Simulation summary

- stibnite antimony(III) sulfide in Pnma, Ta replacing Sb (Ta_Sb), on the 4c site with 5 S neighbours at a mean 2.70 Å: HSE (remark: a lower state may be missing) most positive stable charge 2 e
- ordered Hf₀.₅Zr₀.₅O₂ in Pc, complex formed by H in an interstitial position and Mg replacing Hf (Hᵢ–Mg_Hf), polar orthorhombic phase, Hf and Zr in alternate (001) planes, charge 0, spin 1/2, about C1 symmetry, nucleus: H with 1 O at 0.98 Å, 1 Mg at 2.14 Å and 1 Zr at 2.54 Å, part of the defect, 2.98 Å from the atom with the most spin: HSE (remark: this charge is never the stable one) ¹H Fermi contact coupling -0.25 MHz, ¹H anisotropic hyperfine constant b (A∥ = a + 2b) 2.35 MHz, integrated spin magnetization in the atom's Voronoi volume 0.000 electrons
- gallium(III) nitride (GaN) in P6₃mc, ordered alloy with Mg substituting for 1 of 8 Ga atoms, wurtzite structure, neutral Ga7MgN8 cell of symmetry P3m1, in tension along [0001], other stresses relaxed: r²SCAN (remark: run without spin, though a magnetic state lies lower at the highest stress) volume change at 13.6% tensile strain 9.7 %, volume change at 15% tensile strain 11.2 %
- NbSi2 in P6222, Ca migration by the vacancy mechanism, on Si's site, paired with a vacancy of Si, rich limits set by the pure elements or spontaneous vacancies, ignoring other compounds: r²SCAN (remark: this method missed its lab check; diffusion in real samples may be far faster) diffusion activation energy at the equilibrium vacancy concentration under Nb-rich conditions 2.03 eV, diffusion activation energy at the equilibrium vacancy concentration under Si-rich conditions 2.84 eV
- o-hafnium dioxide in Pca2₁, complex formed by Ta replacing Hf and Sc replacing Hf (Ta_Hf–Sc_Hf), charge +1, spin 1/2, about C1 symmetry, nucleus: Hf with 7 O at 2.03 to 2.26 Å, 2.24 Å from the atom with the most spin: r2SCAN on HSE06 geometries (remark: the electron may be partly the host's own) integrated spin magnetization in the atom's Voronoi volume -0.010 electrons
- α-cristobalite SiO₂(101) surface with 4.9 single silanol groups per nm², O atom (in C10H24N3O3W; bonded to O and C) of the adsorbed product of the step O-W(NtBu)2(NMe2)* + O3 → O-W(NtBu)2(NMeCH2-OOOH)* (earlier: W(NtBu)2(NMe2)2 binds at O-H and loses NMe2 as HNMe2), coverage 0.61 per nm²: r2SCAN on r2SCAN+rVV10 geometries (remark: the product may have lower forms) ground-state Bader charge of O -0.54 e
- gallium antimonide (GaSb) in F4̄3m, substitutional Ge on the Sb site at the Sb-core 30° Shockley partial, Burgers vector 1/6⟨112⟩, line along ⟨110⟩, glide plane (111), core structure: glide set, with its core atoms paired along the line, one defect per 17.3 Å of line: r²SCAN shortest bond length of Ge at the dislocation core in the -1 charge state 2.43 Å, Löwdin Q(Ge), core site, charge state -1 -0.07 e, distance r from the core center, most stable site, charge state -1 1.2 Å, excess Voronoi volume, in the undecorated dislocation core, of the lowest-energy site for defect charge -1 8.7 %
- hydrolysis of the Ge–O bond of Ge(OH)F₂-OSiH₃ (a cluster model of SiGe oxide) in aqueous solution, 3 further explicit waters, in pure water, a second alternative to the lowest path found, associative path: PBE0-D3(BJ)/SMD//B3LYP-D4 (remark: this method missed its lab check; rough, as a constrained structure stands in for a saddle) activation free energy at 25 °C (largest rise from the reactants or any earlier minimum) 33.4 kJ mol⁻¹
- SiO2 on Si(110), Si atom (bonded to 1 H at 1.60 Å, 1 O at 1.61 Å and 2 Si at 2.29 to 2.33 Å; bonded to the added H; 1.2 Å into the Si from the interface) at interstitial H (charge +1; 1.7 Å into the Si from the interface) in a stack: r2SCAN ΔSCF on HSE06 geometries (remark: atoms' shifts narrowly missed their lab check; one small model of the interface; a final state kept from drawing electrons into an empty level; the frozen core made Si's shifts 12% too large in test molecules) Si 2p core-level shift relative to the mean binding energy inside defect-free Si 2.03 eV
- bcc Mo Σ3 (111)[11̄0] symmetric tilt grain boundary containing Ar solute, one solute atom per 0.69 nm²: r²SCAN (remark: not checked against measurements) surface binding energy of the solute relative to a substitutional site in bulk Mo, negative for binding, at the most stable site on either fracture surface -8.58 eV
- the gas-phase abstraction Ru(CH3)Cp(CO)2 + O → Ru(CH2)Cp(CO)2 + OH: transition-state theory with Eckart tunneling on PBE0-D3(BJ)//ωB97X-D3(BJ) (remark: not checked against measurements; one step's saddle wasn't found in DFT) log₁₀ of the second-order rate constant (cm³ molecule⁻¹ s⁻¹) in the infinite-pressure limit at 100 °C -9.6, log₁₀ of the second-order rate constant (cm³ molecule⁻¹ s⁻¹) in the infinite-pressure limit at 200 °C -10.0, log₁₀ of the second-order rate constant (cm³ molecule⁻¹ s⁻¹) in the infinite-pressure limit at 300 °C -10.3, log₁₀ of the second-order rate constant (cm³ molecule⁻¹ s⁻¹) in the infinite-pressure limit at 400 °C -10.5
- O dangling bond (backed by one Si) near the interface of SiO2 on 3C-SiC(001), 3.6 Å into the amorphous SiO2 from interface 1: HSE (remark: one site in one model; its depth differs with its charge; this method missed its lab check) transition level above valence band of 3C-SiC (0/-1) 1.29 eV, transition level below conduction band of 3C-SiC (0/-1) 0.94 eV, ε(0/-1) − E_VBM, a-SiO₂ 3.40 eV, depth of the (0/-1) defect level below the conduction band edge of amorphous SiO₂ 4.08 eV
- •N≡Al2Ga dangling bond with an added F, near the interface of Si₃N₄ on polar-face Al₀.₂₅Ga₀.₇₅N, 1.0 Å into the Al0.25Ga0.75N from interface 2, the N face, (000-1), of Al0.25Ga0.75N against Si3N4: HISS (remark: one site in one model; the site was built around H, so may be tight; a lower structure may be missing; the passivant doesn't stay bonded at the defect; the defect moves or rebonds away from this site; its depth differs with its charge; not checked against measurements) reaction energy ΔE of passivation by atom exchange with F₂ molecules, for a Fermi level in the middle of the Al₀.₂₅Ga₀.₇₅N band gap (ΔE < 0 if exothermic) -2.23 eV, passivation energy ΔE_pass with HF as precursor and 1/2 H₂ as by-product (negative = exothermic), EF at midgap of Al₀.₂₅Ga₀.₇₅N 0.81 eV
- 4H-SiC(0001) with one Si–H bond at every outermost Si atom, band of the bend of SiH bonded to three C (10 modes per cell) at the reacting site before the step Si-H* + Hf(NMe2)4 → Si-Hf(NMe2)3* + HNMe2, 1.0 nm² cell: rev-vdW-DF2 (remark: not checked against measurements) IIR per cell (E ⊥ surface) 0.0 km/mol
- GaN:Lu (33.3 cat%), layered hexagonal structure with the layers fixed flat, clamped to the wurtzite phase's (0001) plane at +3% biaxial strain, one quasi-random Ga32Lu16N48 cell: HSE06 on r2SCAN+rVV10 geometries (remark: not checked against measurements) energy relative to the wurtzite film 233.0 meV per formula unit
- alpha-aluminium oxide in R3̄c, complex formed by Y replacing Al and Ca replacing Al (Y_Al–Ca_Al), charge 0, spin 1/2, about C1 symmetry, nucleus: Y with 8 O at 2.07 to 3.00 Å, part of the defect, 4.13 Å from the atom with the most spin: HSE (remark: the isotropic part lacks core polarization) smallest-magnitude principal value of the ⁸⁹Y hyperfine tensor -7.59 MHz, intermediate-magnitude principal component of A(⁸⁹Y) -7.69 MHz, yttrium-89 principal hyperfine coupling of greatest magnitude -20.2 MHz